Computed values

## dissociation of an isolated InCl2(PH3) molecule into InCl(PH3) and Cl⁻ upon capture of a free electron
CCSD(T)//ωB97X-D3(BJ) results
remark: not checked against measurements
minimum energy thermochemically required for the reaction at 0 K: -1.49 eV